Computed values

MgIn₂S₄ (Imma, #74), carriers: holes by PBEsol, with HSE06's band energies → magnitude of the Seebeck coefficient at a hole concentration of 10¹⁸ cm⁻³ in that model 750 uV/K, density of states effective mass m*d of holes from HSE06 bands 7.99 m0
calcite-type InBO3 (R-3c) by PBEsol, with HSE06's band energies → magnitude of the Seebeck coefficient at a hole concentration of 10¹⁸ cm⁻³ in that model 670 uV/K, density of states effective mass m*d of holes from HSE06 bands 5.84 m0